First-principles data

We ran r²SCAN on the (101) surface of tetragonal cesium hydrosulfide (CsHS) (I4/m, No. 87) (film thickness 12.0 Å) and found that its calculated energy band gap is 3.88 eV.

When a substitutional phosphorus impurity at the nitrogen site (site 4 of 4) in rhombohedral hafnium titanium nitride Hf2Ti5N7 (R-3m, No. 166) (dopant: P, 14.3%) is calculated with r²SCAN, the lattice parameter along the a axis is 3.112 angstrom, the length of lattice vector c is 54.58 angstrom, the mean distance between the dopant and its 6 nearest neighbours is 2.520 angstrom and the volume change per atom is 7.841 %.

We ran HSE on tetragonal germanium (Ge) (I4/mmm, No. 139) and found that its electronic density of states near the Fermi level (within about 0.4 eV) is 0.452 states/eV per atom.

We ran PET-OMat-S (machine-learned potential) on tetragonal potassium lanthanum rhenium nitride K2LaReN4(100) (I-4, No. 82) (film thickness 15.2 Å) and found that its surface energy is 0.35 J/m^2.

When triclinic Nb4Ti2CN5 (P1, No. 1) is calculated with HSE, the electronic density of states near the Fermi level (within about 0.4 eV) is 0.340 states/eV per atom.

We ran HSE on a substitutional rhodium impurity at the niobium site in cubic NbBaO3 (site fraction 1/7) and found that its substitution energy E_sub is 4.11 eV.

When CdZn2Te3 (Cmc21) is calculated with r²SCAN, the hole effective mass (harmonic mean over directions) is 0.268 m₀.

We ran PBEsol+DMFT on tetragonal FeAuZn intermetallic (P4/nmm, No. 129) and found that its max. long-lived d moment (PM state) is 1.798 μB and its largest instantaneous d-electron local moment is 2.338 μB.

When the (110) surface of USb (Pm-3m) (13.0 Å film) is calculated with GGA-PBEsol, the surface energy is 0.97 J/m^2.

When the (110) surface of tetragonal Au5CuBi4 intermetallic (I4, No. 79) (film thickness 18.2 Å) is calculated with HSE, the WF is 4.31 eV.

When orthorhombic ScPtZn intermetallic (Cmcm, No. 63) is calculated with rev-vdW-DF2, the electronic density of states near the Fermi level (within about 0.4 eV) is 0.491 states/eV per atom.

We ran GGA-PBEsol on a neutral oxygen self-interstitial in monoclinic Ti2Al2GeO9 (C2/m, No. 12) (vs. pure elements, 56 atoms/cell) (remark: doubtful: the cell isn't fully relaxed) and found that its ΔE_f is 1.27 eV.

We ran PET-OMAD-S (machine-learned potential) on trigonal Sc6Ag5AuAl6 intermetallic (P3, No. 143) and found that its elastic Debye temperature θ_D is 309.6 K.

We ran OFR2 on a neutral copper-site vacancy in orthorhombic ZrCu4Al8 intermetallic (Immm, No. 71) (vs. pure elements, 26 atoms/cell) (remark: doubtful: it includes the strain energy of another functional's geometry) and found that its ΔE_f is 0.76 eV.

When tetragonal lanthanum palladium gold germanide LaPdAuGe2(100) (P4/nmm, No. 129) (film thickness 4.4 Å) is calculated with r²SCAN, the surface energy is 1.08 J/m^2.

We ran r2SCAN+rVV10 on monoclinic Pb6Se2SBr6 (C2/m, No. 12) and found that its E_form is -1.00 eV atom⁻¹.

We ran DFT-LDA on trigonal yttrium copper arsenide YCu2As2(11-20) (P-3m1, No. 164) (film thickness 8.1 Å) and found that its WF is 4.61 eV.

We ran optB88-vdW on a sheet of TeO3 (C2/m) (3 layers) and found that its E_vac − E_VBM is 9.38 eV.

When tetragonal Hf2TiRh3 intermetallic (P4/mmm, No. 123) is calculated with GGA-PBEsol, the mean atomic volume is 16.0 Å3/atom.

When a substitutional iron impurity at the niobium site in A15 niobium-germanium (site fraction 1/24) is calculated with OFR2, the electronic density of states near the Fermi level (within about 0.4 eV) is 1.008 states/eV per atom.

We ran r²SCAN on an isolated sheet of Co2AsTe2 and found that its WF is 4.70 eV.

When a substitutional sulfur impurity at the selenium site in tetragonal hafnium selenide Hf5Se4 (I4/m, No. 87) (site fraction 1/12) is calculated with r²SCAN, the substitution energy E_sub is -0.42 eV.

When orthorhombic MgHfPd2 intermetallic (Cmmm, No. 65) is calculated with MACE-MPA-0 (machine-learned potential), the bulk modulus B_0 is 78 GPa.

When rhombohedral Zn2Cd3S2Se3 (R3m, No. 160) is calculated with GGA-PBEsol, the CBM effective mass is 0.08 m₀.

When orthorhombic lanthanum aluminum germanide LaAlGe2 (Cmcm, No. 63) is calculated with GGA-PBEsol, the electronic density of states near the Fermi level (within about 0.2 eV) is 0.408 states/eV per atom.

When monoclinic ordered Ge0.125Si0.875 (P2/c, No. 13) is calculated with CAM-B3LYP, the calculated max. energy gap near E_F is 3.715 eV and the calculated E_LUMO − E_HOMO is 3.715 eV.

When a substitutional tin impurity at the arsenic site in triclinic AsNbO4 (P-1, No. 2) (site fraction 1/6) is calculated with MS-PBEl, the total spin magnetic moment of the cell is 1 μB and the largest atomic spin magnetic moment is 0.361 μB.

We ran r²SCAN on orthorhombic titanium niobium silicide TiNb2Si6(001) (C222, No. 21) (film thickness 19.7 Å) and found that its ⟨d_NN⟩ is 2.562 angstrom, its film thickness (nucleus to nucleus) is 17.51 angstrom and its minimum interatomic distance is 2.544 angstrom.

When the (110) surface of tetragonal MnFe2Ni intermetallic (P4mm, No. 99) (film thickness 3.4 Å) is calculated with GGA-PBEsol, the WF is 4.60 eV.

When monoclinic palladium silver oxide Pd4AgO8 (C2/m, No. 12) is calculated with r2SCAN+rVV10 (remark: doubtful: it includes the strain energy of another functional's geometry), the E_form is -0.41 eV atom⁻¹.

We ran r2SCAN0 on a neutral oxygen-site vacancy (site 5 of 5) in triclinic NiCa2Te4O10Cl2 (P-1, No. 2) (simulation box of 38 atoms) and found that its calculated max. energy gap near E_F is 3.485 eV, its calculated E_LUMO − E_HOMO is 3.485 eV, its total spin magnetic moment of the cell is 4 μB and its largest atomic spin magnetic moment is 1.763 μB.

When an isolated sheet of monoclinic tantalum molybdenum sulfide Ta2Mo3S10 (Cm, No. 8) (layer number N = 1) is calculated with MACE-MPA-0 (machine-learned potential) (remark: doubtful: it includes the strain energy of another functional's geometry), the E_form is -0.94 eV atom⁻¹.